Computed values

Zr₃S₃Se₂Te (P3m1)
functional: r2SCAN+D3(BJ)+SOC
formation energy from the elements: -1.63 eV atom⁻¹

Rb2AgBr3Cl (Amm2)
functional: HSE
remark: without LO-TO splitting
maximum zone-center phonon frequency (no LO-TO splitting): 236 cm-1

Cd₅HgSe₄Te₂ (P3m1)
functional: r2SCAN+rVV10
mean atomic volume: 30.6 A^3/atom

SbB₃As₄ (P4̄m2)
functional: r²SCAN
electronic DOS in a window of about ±0.2 eV centered on the Fermi energy: 0.205 states/eV per atom

InBNP (P3m1), at 7.5 GPa
functional: GGA-PBEsol
frequency of the lowest Γ-point optical mode (negative values denote imaginary frequencies): 121.5 cm-1

RbKSe (P4₂/mmc)
functional: HSE
calculated smallest valence-to-conduction band gap at the same k-point: 2.811 eV

Cs2KIrH6 (Fm-3m)
functional: GGA-PBEsol
remark: doubtful
hole effective mass (harmonic mean over directions): 7.478 m0

Ba₂CoSn (R3m)
functional: GGA-PBEsol
incompressibility: 15 GPa